[DFT (PBEsol)] Cs₂Mo₃As₃ (P-6m2): average DOS within approximately ±0.4 eV of the Fermi level = 0.561 states/eV per atom
[DFT (r2SCAN)] zinc(II) oxide (I4/m), (110) slab, 11.6 Å film: electron affinity χ = 4.21 eV [experiment: ZnO (P63mc): electron affinity 4.3 eV (n-type)]
[BEEF-vdW] TiWP2 (P-3m1): average DOS within approximately ±0.4 eV of the Fermi level = 0.470 states/eV per atom
[SCAN+rVV10] Cd₃Tl₂Sb₃ (P-1), Se incorporated on the Sb sublattice (Se_Sb) (next to 3 Cd and 1 Sb), 1 in 12: calculated energy separation between the highest filled and lowest empty states = 0.000 eV
[DFT (PBEsol)] LaAg₂Zn, (11-20) surface slab, about 11 Å thick (on the ordered crystal's own axes), with Au for the outermost Ag: average DOS within approximately ±0.2 eV of the Fermi level = 0.735 states/eV per atom
[DFT (PBEsol)] La6InPbGe (P-6): average DOS within approximately ±0.4 eV of the Fermi level = 1.201 states/eV per atom, mixing energy relative to La₆InGe₂ and La₆InPb₂ in the P-62m structure = 2.173 meV per atom
[BEEF-vdW] CoPt₂Ni₂ (R3m) (remark: doubtful: it includes the strain energy of another functional's geometry): enthalpy of formation = 0.06 eV per atom
[DFT (LDA)] In₂AlNAs₂ (I-4m2), (100) slab, 4.0 Å film: ionization potential = 4.92 eV
[MACE-MPA-0 (machine-learned potential)] Sc₂BiO₂ (I4/mmm): bulk modulus = 73 GPa
[hybrid DFT (HSE06)] Zr₃Ta₃Si₂Ge (P-62m): calculated E_gap = 0.00 eV
[TM] Ca₅As₃ (P6₃/mcm): average DOS within approximately ±0.4 eV of the Fermi level = 0.256 states/eV per atom
[hybrid DFT (HSE06)] CaMgLa₂ (P4mm), (110) slab, 13.0 Å film: calculated E_gap = 0.00 eV